LiAgMgI4 (space group I-4), (112) surface by r²SCAN => surface energy 0.2 J/m²
W3Al2GeSi3 (space group C2), (100) surface by r²SCAN => surface energy 2.3 J/m²
CoIn16Si15O48 (space group P312), (11-1) surface by r²SCAN => surface energy 1.1 J/m²
Ba2SrSeO6 (space group Fm-3m), (100) surface by r²SCAN => surface energy 0.9 J/m²
Au2Ge (space group Cmmm), (010) surface by r²SCAN => surface energy 0.4 J/m²
ThB12 (space group Fm-3m), (311) surface by r²SCAN => surface energy 2.8 J/m²
CdGa2Se2S2 (space group C2), (10-1) surface by r²SCAN => surface energy 0.5 J/m²
K2Pb2Te3 (space group C2/c), (20-1) surface by r²SCAN+rVV10 (remark: perhaps lowered by a distortion) => surface energy 0.3 J/m²